Computed values

- low-density amorphous InGaZnO4 (4.75 g/cm³), In atom (bonded to 4 O; 3.60 Å from the defect) at an O vacancy (charge 0; the missing O was bonded to 1 In, 1 Ga and 2 Zn; nearest metals Zn at 2.1 Å, Ga at 2.2 Å, In at 2.3 Å, Zn at 2.4 Å and Zn at 3.0 Å): r2SCAN (remark: not checked against measurements; a learned potential made the glass; with the core hole its sign may differ) initial-state In 1s binding-energy shift (relative to its element's mean in the defect-free film) 0.29 eV, initial-state In 1s binding-energy shift (relative to the same atom without the defect) -0.19 eV